DFT results

tantalum phosphide (TaP) [I4₁md, No. 109], substitutional Te on the P site, sublattice concentration 1/18
functional: DFT (LDA)
remark: doubtful: it includes the strain energy of another functional's geometry
substitution energy: 3.1 eV

HfPd₉Zn₂ intermetallic [P4/mmm, No. 123], substitutional Pt on the Pd site (site 2 of 4), sublattice concentration 1/36
functional: MACE-MPA-0 (machine-learned potential)
substitution energy: -0.1 eV

BaIr₂BP [I4mm, No. 107], substitutional C on the B site, sublattice concentration 1/5
functional: DFT-r2SCAN
substitution energy: 1.9 eV

lutetium thallium carbide (Lu₃TlC) [Pm-3m, No. 221], substitutional La on the Lu site, sublattice concentration 1/24
functional: DFT-r2SCAN
substitution energy: 1.0 eV

silver bismuth telluride (AgBiTe₂) [R-3m, No. 166], substitutional Sb on the Te site, sublattice concentration 1/14
functional: DFT (LDA)
remark: doubtful: it includes the strain energy of another functional's geometry
substitution energy: 0.5 eV

TaIrGe [F-43m], Ru substituting for Ir, 1 in 8
functional: DFT-r2SCAN
substitution energy: 1.5 eV

LuAlB₂O₆ [R-3, No. 148], substitutional N on the O site, sublattice concentration 1/24
functional: r2SCAN+D3(BJ)
substitution energy: 5.1 eV

scandium silver tin sulfide (ScAgSnS₄) [Imma, No. 74], substitutional Cl on the S site (next to 1 Ag, 1 Sc and 2 Sn), sublattice concentration 1/16
functional: PET-MAD-S 1.6 (machine-learned potential)
substitution energy: -0.8 eV

TaPd6Al [P4/mmm], Ag substituting for Pd (next to 4 Al and 8 Pd), 1 in 24
functional: rMS-RPBEl
remark: doubtful: it includes the strain energy of another functional's geometry
substitution energy: 0.9 eV

copper chromium oxide (CuCrO₂) [Cmcm, No. 63], substitutional Cd on the Cu site, sublattice concentration 1/8
functional: DFT-PBEsol
substitution energy: 0.8 eV

B13C2 [R-3m], Ga substituting for B (next to 5 B and 1 C), 1 in 52
functional: DFT (LDA)
remark: doubtful: it includes the strain energy of another functional's geometry
substitution energy: 2.5 eV

brownmillerite-type Ca₂Al₂O₅, substitutional Sr on the Ca site, sublattice concentration 1/8
functional: SevenNet-0 (machine-learned potential)
substitution energy: 0.5 eV

InAl₂BP₄ [Amm2, No. 38], substitutional Be on the B site, sublattice concentration 1/4
functional: DFT-r2SCAN
substitution energy: -1.2 eV

Al [I4/mmm, No. 139], vanadium on a lattice site, sublattice concentration 1/36
functional: MACE-MPA-0 (machine-learned potential)
substitution energy: -0.7 eV

zirconium nickel germanide (Zr₄NiGe) [I422, No. 97], substitutional Sb on the Ge site, sublattice concentration 1/4
functional: DFT-r2SCAN
substitution energy: 0.3 eV

D019 WCo₃ [P6₃/mmc, No. 194], substitutional Si on the Co site, sublattice concentration 1/18
functional: DFT-PBEsol
substitution energy: -0.6 eV